First-principles data

When a Ga atom (bonded to 4 O; to 5 O without the defect; 3.33 Å from the defect) at interstitial H (charge +1; as a hydroxyl; nearest metals Ga at 2.5 Å, In at 2.6 Å, Ga at 2.6 Å, Ga at 2.7 Å and In at 2.8 Å) in amorphous indium-gallium oxide (1:5 In:Ga) is calculated with DFT-r2SCAN (remark: not checked against measurements; a learned potential made the glass; without the cell's charged background, about 0.2 eV higher per unit of positive charge; with the core hole its sign may differ), the Ga 1s binding energy shift in the initial-state approximation, relative to the Ga mean in the pristine film is 0.74 eV and the initial-state Ga 1s core-level shift (CLS) from the same atom's binding energy in the pristine structure is 0.19 eV.
When a Ga atom (bonded to 5 O; 3.63 Å from the defect) at an O vacancy (charge 0; the missing O was bonded to 2 Ga and 1 Zn; nearest metals Ga at 1.4 Å, Ga at 1.6 Å, Zn at 2.4 Å, Ga at 3.1 Å and Ga at 3.3 Å) in amorphous gallium-zinc oxide (2:1 Ga:Zn) is calculated with DFT-r2SCAN (remark: not checked against measurements; a learned potential made the glass; with the core hole its sign may differ), the Ga 1s binding energy shift in the initial-state approximation, relative to the Ga mean in the pristine film is -0.22 eV and the initial-state Ga 1s core-level shift (CLS) from the same atom's binding energy in the pristine structure is -0.30 eV.